First-principles data

RPBE//rev-vdW-DF2 run on dissociation of adsorbed CH2NH into adsorbed CH2N and H on Ru(0001) (remark: not checked against measurements) finished: reaction energy for separately adsorbed reactants and products = -0.59 eV
rev-vdW-DF2 run on HCOOH* → HCOO* + H* on Mo(110) precovered with 5.3 Cl/nm², 1.12 nm² cell (remark: not checked against measurements; the layer rearranges into a higher form than its reference, and a lower one may exist) finished: reaction energy for separately adsorbed reactants and products = -1.27 eV